First-principles data

Formula	System	Functional	Remark	Result
β-Si₃N₄(0001) slab capped with 6.0 NH₂/nm² and 6.0 NH/nm²	etch step (*N)2GeF2 + HF(g) + H2O(g) → (*N)GeF3···*NH + H2O(g) (HF adding across the Ge-N back bond, with H2O as the proton's relay; once the site has reacted with 1 HF; Ge in place of the reacting Si atom; the site also has a dative bond to *NH2), periodic slab with a lateral area of 1.50 nm²	r2SCAN+rVV10	-	highest occupied orbital energy ε_HOMO of the slab relative to E_vac (post-step, any volatile product removed) -4.91 eV; vacuum-aligned lowest unoccupied level of the product slab, free of gaseous products -0.81 eV; change in perpendicular dipole moment per cell from the starting surface to the end of the step (positive towards the vacuum, any evolved gas removed) -0.16 e Å
amorphous HfF4	1.39 nm² cell	r2SCAN+rVV10	one site of one small amorphous model	highest occupied state of the slab relative to the vacuum level -10.42 eV; slab E_C relative to the vacuum level -3.90 eV
(2×1) Si₀.₅Ge₀.₅(100) with one hydrogen atom chemisorbed on each atom of the surface dimers	etch step (*Ge)Si(OH)3 + H2O(g) → *GeH + Si(OH)4(g) (H2O breaking the last Si-Ge back bond; once the site has reacted with 2 H2O), reaction site: Si, initial bonds to O: 1.63, 1.64 and 1.64 Å, to Ge: 2.39 Å, bond broken: 2.39 Å, cell area: 1.22 nm²	r2SCAN+rVV10	its k-points omit Γ, so the gap may be too wide; may include the relief of strain in an etched pit; one random arrangement of the alloy	highest occupied orbital energy ε_HOMO of the slab relative to E_vac (post-step, any volatile product removed) -5.09 eV; vacuum-aligned lowest unoccupied level of the product slab, free of gaseous products -3.29 eV
Si(111), with one H on each top Si atom	etch step (*Si)Ge(OH)3 + HCl(g) → *SiH + GeCl(OH)3(g) (HCl breaking the last Ge-Si back bond), 1.15 nm² cell	r2SCAN+rVV10	its k-points omit Γ, so the gap may be too wide	slab valence band maximum (VBM) including surface states, relative to vacuum, before reaction -5.17 eV; pre-reaction lowest unoccupied energy level of the slab with respect to vacuum -3.74 eV; highest occupied orbital energy ε_HOMO of the slab relative to E_vac (post-step, any volatile product removed) -5.05 eV